Simulation summary

| compound | case | functional | result |
|---|---|---|---|
| ordered GaSe₀.₆₂₅S₀.₃₇₅ | two-dimensional (2D) nanosheet | r²SCAN | mean electron effective mass 0.27 m_e |
| alpha-quartz silicon(IV) oxide | boron-for-silicon substitution, 11.1% B substitution | PW91 | net spin moment of the cell 1 μB; largest spin moment on one atom 0.146 μB |